Simulation summary

According to r²SCAN and r²SCAN+rVV10, rhombohedral SrLaPSe (space group R3m) has a highest polar longitudinal frequency of 289 cm-1.
According to r2SCAN, monoclinic Pb3GeO5 (space group P2_1) has a highest polar longitudinal frequency of 765 cm-1.
According to r2SCAN, LaCuSe2 (space group P21/c) has a highest polar longitudinal frequency of 213 cm-1.
At the r2SCAN level, orthorhombic Li3BS3 (space group Pnma) shows a highest polar longitudinal frequency of 864 cm-1.
At the r²SCAN and r²SCAN+rVV10 level, orthorhombic Cs5Nb2S4Br9 (space group Immm) shows a highest polar longitudinal frequency of 582 cm-1.
At the r²SCAN and r²SCAN+rVV10 level, rhombohedral BaSrS2 (space group R-3m) shows a highest polar longitudinal frequency of 275 cm-1.
According to r²SCAN+U and HSE06, colquiriite-type LiCaCrF6 has a highest polar longitudinal frequency of 651 cm-1.
At the r2SCAN level, tetragonal Ag5BiF8 (space group I-4) shows a highest polar longitudinal frequency of 342 cm-1.